compound	symmetry	system	theory	result
Li2Cd3GeTe3Se2S(011) surface	P1, No. 1	-	r2SCAN+rVV10	E_surf 0.44 J/m^2
scandium molybdenum oxide (ScMoO2)	C2/c, No. 15	-	r2SCAN+U	formation energy per atom -2.59 eV/atom
TiWSi4	F222	spin-orbit: if heavy	the bands' velocities (r2SCAN, with PBEsol's spin-orbit correction)	Drude plasma frequency calculated with r2SCAN 3.30 eV
lithium germanide (LiGe)	Cmcm, No. 63	-	DFT (PBEsol)	formation energy per atom -0.26 eV/atom